Simulation summary

| Crystal | Symmetry | System | Method | Remark | Formation energy [eV] |
|---|---|---|---|---|---|
| Rh4PdAl5 | P4/mmm | neutral Pd vacancy, 40-atom cell, from the pure elements | r²SCAN+SOC | doubtful: it includes the strain energy of another functional's geometry | 1.7 |